DFT results

At the r2SCAN+rVV10 level, the reaction SiH3* → SiH2* + H* (decomposition of an adsorbed fragment; the group's H moves to a surface Si atom that is three or more bonds from its site, and its Si atom bonds to a surface Si atom that is two bonds from its site) at the two atoms of one dimer (Si-SiH3 and Si-H) on otherwise clean Si(001)-2×1 under −1.5% in-plane strain (in-plane supercell area 2.29 nm²) (remark: a bare dimer is flat rather than buckled in some state) shows a d_H-Si (new bond, final state) of 1.49 Å and a d_Si-Si (new bond, final state) of 2.40 Å.